DFT results

[DD-RSH-CAM] SiS2 (space group P2_1/c), B at the Si position: transition level above valence band (+1/0) = 1.38 eV, transition level below conduction band (+1/0) = 3.58 eV, transition level above valence band (0/-1) = 1.54 eV, transition level below conduction band (0/-1) = 3.41 eV
[HSE06] BaHfN2 (space group P4/nmm), Hf vacancy: transition level above valence band (+2/+1) = 0.73 eV, transition level below conduction band (+2/+1) = 1.56 eV, transition level above valence band (+1/0) = 1.02 eV, transition level below conduction band (+1/0) = 1.27 eV, transition level above valence band (0/-1) = 1.08 eV, transition level below conduction band (0/-1) = 1.20 eV
[r2SCAN with HSE06 band edges] Ba2LaTaO6 (space group C2/m), Mg at the La position: transition level above valence band (0/-1) = 1.14 eV, transition level below conduction band (0/-1) = 3.96 eV
[DD-RSH-CAM] SrCuSF (space group P4/nmm), vacancy on the S sublattice: transition level above valence band (-1/-2) = 3.68 eV, transition level below conduction band (-1/-2) = 0.25 eV
[r2SCAN+rVV10 with HSE06 band edges] CuScSb2S5 (space group Cmc21), Sc on Cu's site: transition level above valence band (0/-3) = 1.43 eV, transition level below conduction band (0/-3) = 0.15 eV
[DD-RSH-CAM] Mg6TiO8 (space group Fm-3m), O vacancy, site 24e at 0.23 0 0 (remark: further charges may be stable): transition level above valence band (+2/+1) = 4.23 eV, transition level below conduction band (+2/+1) = 3.53 eV, transition level above valence band (+1/0) = 5.21 eV, transition level below conduction band (+1/0) = 2.55 eV
[r2SCAN with HSE06 band edges] CoGeTe (space group Pbca), N on Te's site: transition level above valence band (+1/0) = 0.17 eV, transition level below conduction band (+1/0) = 0.62 eV, transition level above valence band (0/-1) = 0.33 eV, transition level below conduction band (0/-1) = 0.46 eV
[HSE06] Hf2ON2 (space group P1), C on O's site, site 1a at 0.24 0.78 0.74 (remark: further charges may be stable): transition level above valence band (0/-1) = 0.59 eV, transition level below conduction band (0/-1) = 2.57 eV, transition level above valence band (-1/-2) = 1.20 eV, transition level below conduction band (-1/-2) = 1.96 eV